Calculated properties

Q: What does G0W0@ωB97X-D3(BJ)//ωB97X-D3(BJ) give for gaseous W(CO)5(PH3) (name: pentacarbonyl(phosphine)tungsten) (remark: not checked against measurements)?
A: The ionisation energy of occupied level 7, counted from the highest, degenerate levels grouped is 15.2 eV, the ionisation energy of occupied level 8, counted from the highest, degenerate levels grouped is 15.3 eV, the ionisation energy of occupied level 9, counted from the highest, degenerate levels grouped is 15.6 eV, the ionisation energy of occupied level 10, counted from the highest, degenerate levels grouped is 16.4 eV, the ionisation energy of occupied level 11, counted from the highest, degenerate levels grouped is 18.5 eV and the ionisation energy of occupied level 12, counted from the highest, degenerate levels grouped is 19.1 eV.

Task: estimate the G0W0@ωB97X-D3(BJ)//ωB97X-D3(BJ) result for gaseous Mo(NtBu)2Br2 (name: dibromobis(tert-butylimido)molybdenum) (remark: not checked against measurements).
Answer: ionisation energy of occupied level 7, counted from the highest, degenerate levels grouped 11.7 eV, ionisation energy of occupied level 8, counted from the highest, degenerate levels grouped 11.9 eV, ionisation energy of occupied level 9, counted from the highest, degenerate levels grouped 12.0 eV, ionisation energy of occupied level 10, counted from the highest, degenerate levels grouped 12.3 eV, ionisation energy of occupied level 11, counted from the highest, degenerate levels grouped 12.7 eV and ionisation energy of occupied level 12, counted from the highest, degenerate levels grouped 13.3 eV